First-principles data

Within LAK on r²SCAN geometries, a Ga atom (bonded to 3 O; to 4 O without the defect; 1.73 Å from the defect) at an O vacancy (charge 0; the missing O was bonded to 2 Ga and 1 Zn; nearest metals Zn at 1.3 Å, Ga at 1.6 Å, Ga at 1.7 Å, Ga at 3.5 Å and In at 3.8 Å) in underdense amorphous InGaZnO<sub>4</sub> of density 4.75 g/cm³ (remark: such values missed their lab check; a learned potential made the glass) is found to have a ⁷¹Ga QCC (C_Q) of 14.0 MHz.
gaseous As(OH)2 (name: dihydroxoarsenic) was studied in ωB97X-D3(BJ), where its net Hirshfeld charge on the As atom equals 0.28 e, its lowest charge on any coordinated OH group from Hirshfeld population analysis equals -0.14 e, its maximum OH ligand charge (Hirshfeld) equals -0.13 e, its Hirshfeld N<sub>α</sub> − N<sub>β</sub> for the As atom equals 0.80, its lowest integrated spin density on one hydroxyl ligand (Hirshfeld partitioning) equals 0.09 and its maximum Hirshfeld spin population (α − β) of one coordinated OH group equals 0.11.
the fcc Ir(111) / 4 atomic planes of rock-salt TaN(001) / fcc Ir(111) junction (listed from the bottom up, matched at 15:10:15 surface cells, strained by up to 1.5%, each crystal's close-packed rows turned from the last one's by 4° then 4°, the two leads twinned) was studied in DFT-r2SCAN (remark: an idealized interface), where its TaN/upper Ir interfacial interlayer spacing equals 2.57 Å, its shortest N-Ir distance across the top TaN/Ir interface equals 2.93 Å and its shortest Ta-Ir distance across the top TaN/Ir interface equals 2.38 Å.
Within B3LYP-D4/C-PCM, the second transition state in the aqueous oxidation of the Ge-H bond of GeH(GeH3)(OH)-H (a cluster model of germanium) by HO2⁻ (3 further explicit waters, etchant at 1 mol/L, multistep oxidation; at this point: H-O forms, Ge-H breaks and O-O breaks) is found to have a distance between the central Ge and the leaving H of 1.650 Å and an imaginary frequency (absolute value) of 851 1/cm.
Within transition-state theory on optB88-vdW//r²SCAN+rVV10, the reaction [C2H5O]* + MoCl5 → Cl* + [C2H5O]MoCl4* at a full inhibitor layer of ethanol (bound by EtOH → C2H5O* + ½ H2; 6.7 per nm²), less one molecule per cell, on W(110) (clean surface) (A = 1.48 nm², P = 10 Pa) (remark: not checked against measurements; each molecule is taken to wait as the bound ion; from a constrained structure, not a true saddle; the adsorbed precursor is ionized, so this holds only at about one per cell; the reference layer relaxed to a lower form; the top may be a constrained point on the way into the layer; with estimated vibrations) is found to have a log10(k/s⁻¹) from the adsorbed state at 400 °C of 3.9.
A fluorine–fluorine defect pair (F<sub>O</sub>–F<sub>O</sub>) in m-hafnium(IV) oxide (most stable configuration of each charge state) was studied in DFT-HSE06 (remark: the pair may not be bound; not checked against measurements), where its E<sub>f</sub>(strained) − E<sub>f</sub>(unstrained) for q = +2 at E<sub>F</sub> = E<sub>VBM</sub>, hydrostatic ΔV/V<sub>0</sub> = -1.5% equals 6 meV, its E<sub>f</sub>(strained) − E<sub>f</sub>(unstrained) for q = +2 at E<sub>F</sub> = E<sub>VBM</sub>, hydrostatic ΔV/V<sub>0</sub> = +1.5% equals -41 meV, its ΔE<sub>form</sub> (-2% biaxial strain, (001) plane, q = +2, E<sub>F</sub> at VBM) equals -127 meV, its ΔE<sub>form</sub> (+2% biaxial strain, (001) plane, q = +2, E<sub>F</sub> at VBM) equals -17 meV, its formation energy change ΔE<sub>form</sub> at the VBM for defect charge +2 (uniaxial stress ∥ [100], -1% strain) equals -59 meV and its formation energy change ΔE<sub>form</sub> at the VBM for defect charge +2 (uniaxial stress ∥ [100], +1% strain) equals 50 meV.
The reaction (O)2Zr(NMe2)2* + H2O → (O)2Zr(NMe2)(OH)* + HNMe2 (co-reactant's ligand exchange; following O-H* + Zr(NMe2)4 → O-Zr(NMe2)3* + HNMe2 and then O-H* + O-Zr(NMe2)3* → (O)2Zr(NMe2)2* + HNMe2; the grafted Zr is bonded to four O of the surface) on hydroxylated monoclinic ZrO<sub>2</sub>(-111) surface with a bridging OH density of 4.5 nm⁻² (surface supercell of 1.33 nm²) was studied in HSE06-D3(BJ)//r²SCAN+rVV10 (remark: r2SCAN+rVV10 missed its lab check on barriers; a higher saddle may lie on the way; the saddle covers only a later part of the step), where its activation barrier from the start of the path equals 0.25 eV, its transition state energy with respect to the isolated reactants equals -1.25 eV, its ΔE‡_rev (referenced to an intermediate) equals 0.31 eV and its effective energy barrier including the desorption step (largest climb from any state to any later state) equals 1.65 eV.
the Ar + Nb system (two neutral atoms in free space) (putative electronic ground state) was studied in scalar-relativistic r²SCAN, where its energy of the next electron configuration found above the lowest at 0.7 Å separation equals 0.15 eV, its energy of the next electron configuration found above the lowest at 0.8 Å separation equals 0.40 eV, its energy of the next electron configuration found above the lowest at 0.9 Å separation equals 0.43 eV, its energy of the next electron configuration found above the lowest at 1 Å separation equals 0.08 eV, its energy of the next electron configuration found above the lowest at 1.1 Å separation equals 0.03 eV and its energy of the next electron configuration found above the lowest at 1.2 Å separation equals 0.22 eV.
A C atom (in C2H5S; bonded to 3 H and C) of reacted EtSH (split into C2H5S (on Si) and H (on Si)) on pristine p(2×2)-reconstructed Si(100) with buckled dimers (adsorbed at a surface density of 0.85 × 10¹⁴ per cm²) was studied in r²SCAN ΔSCF on r²SCAN+rVV10 geometries (remark: not checked against measurements; other products may be lower), where its C 1s core-level shift vs. C bonded to 3 H and C in gaseous EtSH equals -0.83 eV, its initial-state part of the C 1s shift (relative to C bonded to 3 H and C in gaseous EtSH) equals 0.53 eV and its final-state (screening) part of the C 1s shift (relative to C bonded to 3 H and C in gaseous EtSH) equals -1.36 eV.
the cyclic surface species cyclo[C(CCH<sub>2</sub>)CHCHCHCH] on the mixed aluminum/iridium-terminated IrAl(110) face was studied in detailed balance with unit sticking on optB88-vdW//rev-vdW-DF2 (remark: the same calculation in rev-vdW-DF2 missed its lab check on binding energies), where its log10(k<sub>d</sub>/s⁻¹) for desorption at 200 °C equals -8.6, its log10(k<sub>d</sub>/s⁻¹) for desorption at 300 °C equals -3.6 and its log10(k<sub>d</sub>/s⁻¹) for desorption at 400 °C equals -0.2.
Within PBEsol + Boltzmann transport, Cu3Ti-type Cu<sub>3</sub>Sn (with lattice parameters ordered a < b) (remark: the same calculation in r2SCAN missed its lab check) is found to have a phonon-limited electrical resistivity along a at 295 K of 5.22 μΩ-cm, a ρ<sub>ph</sub> along the b axis at 295 K of 5.95 μΩ-cm, a phonon-limited electrical resistivity along c at 295 K of 6.61 μΩ-cm and an average electrical resistivity over crystal directions at 295 K, phonon scattering only of 5.87 μΩ-cm.
Within PBE0-D3(BJ)//ωB97X-D3(BJ), gas-phase O⁺ formation via e⁻ + PdO → Pd + O⁺ + 2e⁻ (remark: not checked against measurements) is found to have a 0 K thermochemical threshold energy of 16.23 eV.
Within r²SCAN+rVV10, CO<sub>2</sub> on clean Cu<sub>2</sub>O(111) (0.81 intact molecules per nm²) (remark: distant slab atoms move, so it may depend on the cell's size; the surface is metastable, as it has a lower form) is found to have a surface preparation energy (distortion to the adsorption geometry) of 0.12 eV, a deformation energy of the adsorbate of 0.01 eV, an interaction term of the adsorption energy, with adsorbate and surface in their deformed geometries of -0.51 eV, an adsorption energy contribution from nonlocal vdW correlation of -0.16 eV, a change in zero-point energy upon adsorption of 0.01 eV and a highest harmonic ν̃ of the adsorbate of 2385 1/cm.
The initial uptake of tetrakis(dimethylamido)hafnium after the inhibitor pyridine (100 Pa; a layer with a one-molecule gap in each cell wherever it stays) on bare TiN(100) versus amorphous HfO2 with 6.7 OH per nm² (precursor at 10 Pa) was studied in transition-state theory on r²SCAN+rVV10 (no better than guessing on published processes) (remark: this method missed its lab check on sticking probabilities; first steps on ideal surfaces, not a film's selectivity; one patch of a glass that a learned potential made; this approach missed its lab check on selectivity; uptake on TiN(100) is rough), where its log10(rate on TiN(100) / rate on HfO<sub>2</sub>) at 150 °C equals -30.5, its log10(rate on TiN(100) / rate on HfO<sub>2</sub>) at 250 °C equals -26.9 and its log10(rate on TiN(100) / rate on HfO<sub>2</sub>) at 350 °C equals -24.4.
Within rev-vdW-DF2, decomposition of adsorbed SiHCH<sub>2</sub>CHCH<sub>2</sub> to adsorbed CH<sub>2</sub>CHCH<sub>2</sub> and adsorbed SiH on Co/Si-terminated CoSi(100) is found to have a r(C···Si) of the scissile bond in the transition structure of 2.28 Å, a modulus of the imaginary harmonic frequency of the transition structure on a rigid slab of 177 1/cm, a net QTAIM charge on the adsorbate in the transition state of -0.23 e and a change in forward activation energy on including zero-point energy of -0.02 eV.
Within ωB97M-V with measured sublimation enthalpies and rev-vdW-DF2's formation energy of the solid, the reaction Ni(tmeda)Cl2(g) + 4 SiH3Cl(g) → NiSi(s) + tmeda(g) + 3 SiCl2(g) + 6 H2(g) (tmeda: tetramethylethylenediamine) (remark: this method missed its lab check) is found to have an enthalpy of reaction at 298 K of 2.60 eV.
Within ωB97M-V//r²SCAN+rVV10, the ligand transfer F* + Zn(CH3)2 → CH3* + ZnF(CH3), which hands CH3 to a top Al atom (originally bonded to 3 O and 3 F) on fluorinated α-Al<sub>2</sub>O<sub>3</sub>(0001), θ(F) = 15.3 nm⁻² (cell area 1.37 nm²) (remark: not checked against measurements; a surface atom is also pulled from its site; the product has a lower form) is found to have an energy of the separated products relative to the separated reactants of 3.06 eV and a product desorption energy of 2.01 eV.
the gas-phase dissociative electron attachment e⁻ + MoF3Cl2 → MoF2Cl2 + F⁻ was studied in ωB97M-V//ωB97X-D3(BJ) (remark: not checked against measurements), where its 0 K thermochemical threshold energy equals 0.26 eV.
Ti on Zn's site in wurtzite ZnO [P63mc] was studied in DD-RSH-CAM (remark: this method missed its lab check on levels), where its free-to-bound emission linewidth at 300 K (hole capture in charge state +1) equals 0.80 eV.
RuO4 adsorbed on a full inhibitor layer of isopropanol (bound by iPrOH → C3H7O* + ½ H2; 5.0 per nm²) on bare TiN(100) surface (supercell area of 1.78 nm²) was studied in rev-vdW-DF2//r²SCAN+rVV10 (remark: not checked against measurements), where its energy of molecular adsorption, with negative values meaning bound equals -3.79 eV.
gaseous TiI4 (name: titanium tetraiodide) was studied in ωB97M-V//ωB97X-D3(BJ), where its I 5p character of the orbital vacated on vertical ionization equals 100 % and its RMS radius of the vertically ionized orbital equals 2.8 Å.
gaseous IrF2(NH2) (name: amidodifluoroiridium) was studied in ωB97M-V without VV10//ωB97X-D3(BJ), where its permanent dipole moment equals 4.00 D.
Within ωB97M-V//ωB97X-D3(BJ), the gas-phase reaction WF6 + Si(OH)(OSiH3)3 → W(OSi(OSiH3)3)F5 + HF (second reactant: a molecular model of a lone silanol; surface modeled: silica) is found to have an Eckart κ(T) for the highest transition state at T = 100 °C of 1.1, an Eckart κ(T) for the highest transition state at T = 200 °C of 1.1, an Eckart κ(T) for the highest transition state at T = 300 °C of 1 and an Eckart κ(T) for the highest transition state at T = 400 °C of 1.
Within HSE06 on r²SCAN+rVV10 geometries, Ti:ZrO<sub>2</sub> in the antipolar Pbca phase, 6.25 cation% Ti (in-plane lattice fixed to the polar phase's (001) plane at +3% biaxial strain, most stable orientation of this phase, one Zr<sub>30</sub>Ti<sub>2</sub>O<sub>64</sub> special quasirandom structure) (remark: not checked against measurements) is found to have a theoretical E<sub>gap</sub> (counting any defect levels) of 4.54 eV.
Within DFT-HSE06, a phosphorus dopant on an oxygen site in cubic yttrium sesquioxide [Ia-3] (using elemental reference phases for the atomic chemical potentials) (remark: an unsure finite-size correction; not checked against measurements) is found to have an energy of formation for net charge +5 with the electron chemical potential at the VBM of -6.28 eV.
Pca2₁ ZrO<sub>2</sub> with 6.25% Sc on cation sites, compensated by vacancies on 1.56% of O sites (zero stress, single Zr<sub>30</sub>Sc<sub>2</sub>O<sub>63</sub> SQS, homogeneous polarization switching via the tetragonal phase) was studied in r²SCAN+rVV10 (remark: this method missed its lab check; real films switch at far lower fields), where its intrinsic E<sub>c</sub> from the steepest slope of the path (forward) equals 8.5 MV/cm and its intrinsic coercive field from the maximum slope of the switching path, backward equals 7.8 MV/cm.
Substitutional molybdenum in C (carbon) [Fd-3m] (neutral defect with 2 unpaired electrons, concentration 1 × 10²⁰ cm⁻³) was studied in PBEsol (partly with r²SCAN force constants) + T-matrix and Boltzmann transport (remark: the same calculation in r2SCAN missed its lab check; leaves out scattering by the defect's spin or reorientation; from a small supercell, whose images affect the defect strongly), where its reduction in lattice thermal conductivity at 300 K equals 80 % and its Δ(1/κ) at 300 K equals 1.7 m K/kW.
Within RPBE, diffusion of the Al self-interstitial along the Σ5 (310)[001] symmetric tilt grain boundary in CsCl-type NiAl (remark: not checked against measurements) is found to have a migration barrier along [001] of 1.04 eV.
Within PBEsol ΔSCF on r²SCAN geometries, a vacancy of N in β-Si3N4 [P63/m] (charge -3, on the N site with 3 Si at 1.73 to 1.74 Å, atom: Si with 3 N at 1.84 to 1.87 Å and 1 Si at 2.44 Å, 1.5 Å from the defect) (remark: such values missed their lab check; the frozen core may make Si's shifts 10 to 20% too large) is found to have a Si 2p XPS chemical shift relative to the defect-free host of -3.67 eV.
Within RPBE//rev-vdW-DF2, cyclo[CH(SiI<sub>2</sub>)CHCHCHCH]* -> (Cp)* + SiI<sub>2</sub>* on Si-terminated Mo<sub>3</sub>Si(110) (remark: the barrier may be too low, as DFT didn't follow the whole path; the barrier may be far too high, as the path may not begin at the reactant's lowest pose) is found to have a forward barrier E<sub>a</sub>,fwd, referenced to the adsorbed reactant of 0.92 eV.
the gas-phase dissociation Si(CF3)Cl⁻ → Si(CF3)⁻ + Cl was studied in ωB97M-V//ωB97X-D3(BJ) (remark: not checked against measurements), where its 0 K dissociation energy equals 4.48 eV.
Within PBEsol (partly with r²SCAN force constants) + T-matrix and Boltzmann transport, W on B's site in zinc-blende BP [F-43m] (charge -1, no free-carrier scattering, 1e20 defects/cm³) (remark: the same calculation in r2SCAN missed its lab check on dopants that give free carriers; from a small supercell, whose images affect the defect strongly) is found to have a ⟨τ<sub>ph</sub>-def⁻¹⟩ at 1.5 THz (IFC perturbation only) of 0.12 ns⁻¹, a ⟨τ<sub>ph</sub>-def⁻¹⟩ at 2 THz (IFC perturbation only) of 0.38 ns⁻¹, a ⟨τ<sub>ph</sub>-def⁻¹⟩ at 3 THz (IFC perturbation only) of 2.0 ns⁻¹, a ⟨τ<sub>ph</sub>-def⁻¹⟩ at 4 THz (IFC perturbation only) of 7.4 ns⁻¹, a ⟨τ<sub>ph</sub>-def⁻¹⟩ at 6 THz (IFC perturbation only) of 220 ns⁻¹ and a ⟨τ<sub>ph</sub>-def⁻¹⟩ at 8 THz (IFC perturbation only) of 170 ns⁻¹.